TaVPt2 (space group P4/mmm, No. 123); GGA-PBEsol; ΔH_f: -0.60 eV per atom
MoPt5 (space group P-62m, No. 189); optB88-vdW (remark: doubtful: it includes the strain energy of another functional's geometry); ΔH_f: -0.15 eV per atom